DFT results

1. NbNiSn (space group P6_3/mmc), Sb_Sn center, 1 in 12: r²SCAN+SOC D(E) averaged from about 0.4 eV below to about 0.4 eV above E_F 0.791 states/eV per atom
2. WAl3 (space group Pmm2), Ta_W center, 1 in 8: DFT-LDA D(E) averaged from about 0.4 eV below to about 0.4 eV above E_F 0.351 states/eV per atom
3. ZrSe3 (space group P2_1/m), Pt_Zr center, 25% Pt: rVV10 D(E) averaged from about 0.4 eV below to about 0.4 eV above E_F 0.236 states/eV per atom
4. Sc2S (space group P4/nmm), neutral v_Sc center (5-fold site), 24-atom cell: HISS D(E) averaged from about 0.4 eV below to about 0.4 eV above E_F 0.473 states/eV per atom
5. HfCoIn5 (space group P4/mmm), neutral Hf_Co center, 28-atom cell: N12 D(E) averaged from about 0.4 eV below to about 0.4 eV above E_F 0.564 states/eV per atom
6. FeCo11Ni3Cu3 (space group P3), far pair: v2-sregTM D(E) averaged from about 0.4 eV below to about 0.4 eV above E_F 0.844 states/eV per atom, DOS spin polarization near E_F -62.60 %, M_tot per cell 45.55 μB, maximum atom-resolved spin moment 2.620 μB
7. tetrataenite (NiFe), vanadium replacing nickel, 25% V: r²SCAN+rVV10 (remark: doubtful) D(E) averaged from about 0.4 eV below to about 0.4 eV above E_F 0.712 states/eV per atom, DOS spin polarization near E_F -60.91 %, M_tot per cell 10.23 μB, maximum atom-resolved spin moment 2.749 μB
8. W2FeB2 (space group P4/mbm), Al_B center, 1 in 12: HSE D(E) averaged from about 0.4 eV below to about 0.4 eV above E_F 0.326 states/eV per atom, DOS spin polarization near E_F 12.96 %, M_tot per cell 16.33 μB, maximum atom-resolved spin moment 2.702 μB
9. RhZn15 (space group P312), neutral v_Zn center (site 1 of 5), 48-atom cell: r²SCAN D(E) averaged from about 0.4 eV below to about 0.4 eV above E_F 0.240 states/eV per atom
10. Nb7AlB6 (space group P-1), close pair: r²SCAN+D3(BJ) D(E) averaged from about 0.4 eV below to about 0.4 eV above E_F 0.253 states/eV per atom
11. Ge4C (space group P-1), Ga_Ge center (site 1 of 4), 1 in 24: HSE D(E) averaged from about 0.4 eV below to about 0.4 eV above E_F 0.082 states/eV per atom
12. NbS (space group P3m1), Re substituting for Nb, 1 in 18: GGA-PBEsol D(E) averaged from about 0.4 eV below to about 0.4 eV above E_F 0.581 states/eV per atom